PBEsol ΔSCF on HSE06 geometries predicts that a Si atom (bonded to 3 O at 1.61 to 1.63 Å and 1 Si at 2.35 Å; 0.5 Å into the Si from the interface) in a stack of SiO2 on Si(001) under 1.5% biaxial tension (remark: atoms' shifts narrowly missed their lab check; one small model of the interface; the frozen core made Si's shifts 12% too large in test molecules) has a Si 2p binding energy shift relative to the average inside the Si layer of 1.95 eV, an initial-state Si 2p core-level shift with respect to the average line position in the Si interior of 0.79 eV and a final-state term of ΔE$_{B}$(Si 2p) relative to the mean line in the Si interior of 1.16 eV.